Computed values

Compound & Space group & Method & Result \\
\hline
C$_{2}$HAg$_{2}$ClN$_{2}$S$_{2}$ & P2$_{1}$/c, monoclinic & r2SCAN+rVV10 & elastic constant C$_{46}$ 0.9 GPa \\
Ni$_{4}$CaSb$_{12}$ & Im$\bar{3}$, cubic & r²SCAN & color coordinate L* 81; redness (a*) 0.00; CIE b* 0.00; metric chroma C*$_{ab}$ 0.00 \\
Mo$_{2}$Nb$_{4}$C$_{3}$As$_{3}$ & C2/c, monoclinic & r²SCAN & cell volume per atom 14.0 Å³ per atom \\
HfSnTe4 & No. 36 & r2SCAN+rVV10 shifted to the HSE06 gap & zero-frequency electronic refractive index 3.59; clamped-ion dielectric permittivity ε(∞) 12.9; 589 nm refractive index 4.27; static electronic birefringence 0.597; birefringence Δn at 589 nm 0.815; optical absorption edge at 1 μm⁻¹ (direct transitions only) 1.07 eV \\